Simulation summary

RPBE gives a (101)-oriented ErMnSi surface (Pnma) an E_ad of O using RPBE of -2.61 eV. RPBE predicts that a (20-1)-oriented Hf2NiGa3 surface (Cm) has an E_ad of O using RPBE of -1.89 eV, an E_ad of C using RPBE of 1.53 eV and a RPBE adsorption energy difference E_ads(C) − E_ads(O) of 3.42 eV. RPBE gives Ta3Al2N (P4132) an E_ad of O using RPBE of -2.474 eV. RPBE predicts that a (010)-oriented Mn5Ga surface (Cmmm) (remark: relaxed again to a c axis 7% shorter than its try's) has an E_ad of O using RPBE of -1.37 eV, an E_ad of C using RPBE of 0.48 eV and a RPBE adsorption energy difference E_ads(C) − E_ads(O) of 1.85 eV. RPBE predicts that the (11-20) surface of Mn2Co3Si (P63/mmc) (slab: large) has an E_ad of O using RPBE of -0.689 eV. RPBE gives a (110)-oriented W5Mo4 surface (I4/mmm) an E_ad of O using RPBE of -1.56 eV, an E_ad of C using RPBE of 1.18 eV and a RPBE adsorption energy difference E_ads(C) − E_ads(O) of 2.738 eV. RPBE predicts that the (100) surface of Pb6O(BO3)3Br (Pbcm) (remark: relaxed again to an a axis 9% longer than its try's) has an E_ad of O using RPBE of 3.00 eV, a RPBE-calculated adsorption energy E_ads for CO of -0.04 eV and an E_ads(O) − E_ads(CO) (RPBE) of 3.05 eV. RPBE predicts that HfZrW4 (F-43m) (remark: −2.81 eV on another face) has an E_ad of O using RPBE of -3.04 eV. RPBE gives a (010)-oriented TiGeSi surface (Cmcm) an E_ad of O using RPBE of -0.03 eV. RPBE predicts that the (112) surface of LuNiGa4 (Cmcm) has an E_ad of O using RPBE of -0.78 eV, a RPBE-calculated adsorption energy E_ads for CO of -1.40 eV and an E_ads(O) − E_ads(CO) (RPBE) of 0.62 eV. RPBE gives the (0001) surface of Fe4AlGe (P3m1) (slab: large) an E_ad of O using RPBE of -0.792 eV. RPBE predicts that a (010) slab of naldrettite (Pd2Sb) has an E_ad of O using RPBE of 1.68 eV. RPBE predicts that a (11-20)-oriented Fe4Co3 surface (R-3m) has an E_ad of O using RPBE of -0.522 eV. RPBE gives the (111) surface of ZrZnAl2 (P4/mmm) an E_ad of O using RPBE of -1.80 eV, a RPBE-calculated adsorption energy E_ads for CO of -1.29 eV and an E_ads(O) − E_ads(CO) (RPBE) of -0.51 eV. RPBE predicts that a (0001)-oriented CaLa2Cu2Pb2As4 surface (P-3m1) (slab: large) has an E_ad of O using RPBE of 0.205 eV, a RPBE-calculated adsorption energy E_ads for OOH of 2.97 eV and an E_ads(O) − E_ads(OOH) (RPBE) of -2.77 eV. RPBE predicts that a (111)-oriented Cu6ZnO8 surface (Fm-3m) (slab: large) has an E_ad of O using RPBE of 3.21 eV, a RPBE-calculated adsorption energy E_ads for OH of 1.10 eV and an E_ads(O) − E_ads(OH) (RPBE) of 2.11 eV. RPBE gives Sr9Pb3O2 (P-3m1) an E_ad of O using RPBE of -2.44 eV. RPBE gives a (001)-oriented MgAg6Zn6 surface (Immm) (remark: relaxed again to a volume 8% larger than its try's) an E_ad of O using RPBE of 0.59 eV. RPBE gives Y2AgCd (P4/mmm) an E_ad of O using RPBE of -2.662 eV. RPBE predicts that a (001)-oriented Fe2CoGe surface (Pmmn) has an E_ad of O using RPBE of 0.23 eV, an E_ad of C using RPBE of 2.15 eV and a RPBE adsorption energy difference E_ads(C) − E_ads(O) of 1.92 eV. RPBE predicts that NbW4 (I4/m) (slab: large) (remark: −2.00 eV on another face) has an E_ad of O using RPBE of -1.72 eV. RPBE gives the (001) surface of Cs2FeO4 (Pnma) (remark: relaxed again to a c axis 7% longer than its try's) an E_ad of O using RPBE of 3.23 eV, an E_ad of Cl using RPBE of 0.40 eV and a RPBE adsorption energy difference E_ads(O) − E_ads(Cl) of 2.83 eV. RPBE predicts that a (0001)-oriented Nb4GaC2 surface (P63/mmc) (slab: large) has an E_ad of O using RPBE of -2.295 eV. RPBE predicts that a (110)-oriented bcc Fe surface (Im-3m) has an E_ad of O using RPBE of -0.72 eV, an E_ad of C using RPBE of 1.26 eV and a RPBE adsorption energy difference E_ads(C) − E_ads(O) of 1.97 eV.